Sb–Pt pair (neutral atoms, isolated), lowest-energy electronic state found
functional: scalar-relativistic r2SCAN
HOMO energy at 1.5 Å: -4.51 eV
HOMO energy at 1.6 Å: -4.41 eV
HOMO energy at 1.8 Å: -4.42 eV
HOMO energy at 2 Å: -4.58 eV
HOMO energy at 2.2 Å: -4.78 eV

tetragonal strontium titanium oxide in I4/mcm, No. 140, Cu dopant on a Ti site (CuTi), charge -1, spin 1, about C1 symmetry, nucleus: O with 2 Ti at 1.95 to 2.00 Å and 2 Sr at 2.68 to 2.69 Å, 5.84 Å from the atom with the most spin, mean of 2 alike
functional: r2SCAN on HSE06 geometries
remark: some of the distortion may be the host's own; in a test radical the isotropic part was over 25% off the all-electron value
¹⁷O Fermi contact term: -2.93 MHz
¹⁷O axial hyperfine parameter b with A∥ = a + 2b: -1.19 MHz

surface decomposition of MoOBr2* to MoBr2* + O* on the Si termination of Mo5Si3(110)
functional: r2SCAN+rVV10//rev-vdW-DF2
remark: this method puts whole depositions too far uphill
reaction energy at infinite separation of the adsorbed species: -0.80 eV

monoclinic zirconium oxide in P2_1/c, No. 14, Rh dopant on a Zr site (RhZr), spin magnetic moments of 2 and 1 μB in charge states +1 and 0, respectively
functional: r²SCAN
offset ΔQ of the potential energy curve minima for charge states +1 and 0: 1.58 amu^½ Å
largest shift in atomic position between the relaxed +1 and 0 charge states: 0.12 Å

bare (110)-oriented tungsten surface, surface W atom (bonded to 10 W, and to F of the adsorbate; level with the adsorbate-free surface's top heavy atom; one of 4 alike) beside the adsorbed product of the step MoF6 → MoF5* + F*, coverage 0.88 × 10¹⁴ cm⁻²
functional: PBEsol ΔSCF on r2SCAN+rVV10 geometries
remark: its lab check passed, but had no case like this; the product may have lower forms
W 4f7/2 XPS peak position on a Fermi-referenced binding-energy scale calibrated with one measured line: 31.43 eV
W 4f7/2 binding energy shift relative to the substrate peak: 0.04 eV

SiHOH adsorbed on Mo/Si-terminated tetragonal MoSi2(110)
functional: RPBE//rev-vdW-DF2
remark: the same calculation in rev-vdW-DF2 missed its lab check
ΔE_form with H2O, SiH4 and H2 gases as the energy reference: -1.13 eV

an extra Ir atom in amorphous W4N, relaxed from the largest voids, mean over sites
functional: PBEsol on r2SCAN geometries
remark: not checked against measurements; a learned potential made the glass
solution energy referenced to bulk Ir: 0.07 eV

SiOCH model surface of methylated a-SiO2 (2.8 Si-CH3/nm², 1.4 OH/nm²), reaction O-H* + RuCpEt(CO)2 → O-RuEt(CO)2* + CpH (RuCpEt(CO)2 = dicarbonyl(cyclopentadienyl)(ethyl)ruthenium) at a full inhibitor layer of acetic acid (bound by AcOH + OH* → C2H3O2* + H2O; 0.7 per nm²), supercell area of 1.45 nm²
functional: r2SCAN+rVV10
remark: not checked against measurements; one patch of a glass that a learned potential made; the slab may have a lower form
transition-state energy referenced to the reactants at infinite separation: 1.18 eV
activation barrier from the adsorbed state: 1.78 eV
change in transition-state energy on inhibition, inhibited minus uninhibited, most favourable site on each surface: 0.66 eV
energy of the adsorbed products relative to the separated reactants: 0.91 eV
reaction energy between isolated reactants and isolated products: 1.95 eV

diffusion of the Si vacancy along the coincidence interface of tetragonal MoSi2(110) with Si-terminated 3C-SiC(111), lattices matched 4:9 by surface cells, in-plane rotation 0.1°, SiC lattice strained to fit by -2% and -2.3%
functional: r²SCAN
remark: this method missed its lab check; an idealized interface
E_segr vs the same defect in bulk MoSi2 (<0 = bound): -1.20 eV

Cu(C7H6N2)(OH)(H2O)4⁺ (aq), octahedral, doublet, ligand bound by 1 ring N, protonated at ring N; ligand, in any protonation state: benzimidazole
functional: ωB97M-V/SMD//B3LYP-D4 with no outer waters
net atomic charge of copper from intrinsic atomic orbitals: 1.40 e
intrinsic atomic orbital charge on the benzimidazole ligand: 0.15 e
IAO charge on the hydroxide ligand: -0.76 e
IAO group charge averaged over the water ligands: 0.05 e
charge of the most positive hydrogen atom in the intrinsic atomic orbital basis: 0.424 e
Nα − Nβ on Cu: 0.76

ordered Hf0.5Zr0.5O2 in Pc, No. 7, Cu dopant on a Hf site (CuHf), spin magnetic moments of 4 and 3 μB in charge states +1 and 0, respectively
functional: r²SCAN
remark: one charge is never the lowest (negative U); the same atoms are lower as another defect; the spin is unsure; one charge would lose its carrier to a band; such energies were too low in their lab check
classical (Franck-Condon) emission energy for radiative electron capture at charge +1: 3.99 eV

the reactant complex of the gas-phase reaction Si(CH3)3(NHSi(CH3)3) + Si(NH2)4 → Si(CH3)3(NH2) + Si(CH3)3(NHSi(NH2)3), singlet; second reactant: a molecular model of an amino group; surface modeled: silicon nitride
functional: r2SCAN-D4//ωB97X-D3(BJ)
remark: not checked against measurements
enthalpy relative to the separated reactants at 298 K: -27.8 kJ mol⁻¹

gas-phase reaction Ir(iPr-amd)(C2H4)2 + H2 → IrH(C2H4)2 + HiPr-amd, iPr-amd: N,N'-diisopropylacetamidinato
functional: r2SCAN-D4//PBE0-D3(BJ)
remark: not checked against measurements
enthalpy of reaction at 298 K: 102.6 kJ mol⁻¹

otherwise H-covered Si(111), reaction SiHCl3(g) → SiHCl2* + Cl* (dissociative adsorption) at two neighbouring top atoms (bare Si and bare Si), 1.15 nm² cell
functional: transition-state theory on RPBE//r2SCAN+rVV10
remark: r2SCAN+rVV10 missed its lab check on barriers
log10 r (r in s⁻¹ per free site), from the gas phase at 1 Torr and 400 °C: -2.9
log10 r (r in s⁻¹ per free site), from the gas phase at 1 Torr and 600 °C: -1.8
log10 r (r in s⁻¹ per free site), from the gas phase at 1 Torr and 800 °C: -1.1
log10 r (r in s⁻¹ per free site), from the gas phase at 1 Torr and 1000 °C: -0.6

water-induced Si–O bond scission in aqueous SiF3-OSi(OH)2F (a molecular model of SiO2), neat H₂O, associative path, 3 added explicit H₂O
functional: r2SCAN-D4/SMD//B3LYP-D4
remark: this method missed its lab check
Gibbs free energy barrier at 25 °C (largest rise from the reactants or any preceding minimum): 22.6 kJ mol⁻¹
log10 of the reaction rate per bond in 1/s from the Eyring equation for pure water at 25 °C: 8.8

third transition state in the aqueous cleavage of the Si-O bond of Si(OH)3-OGe(OH)3 (a cluster model of SiGe's oxide) by water, 3 further explicit waters, in pure water, associative path; at this point: H transfer
functional: B3LYP-D4/C-PCM
Si–O_LG distance (LG: leaving group): 1.856 Å
imaginary-mode frequency νi (magnitude): 540 cm-1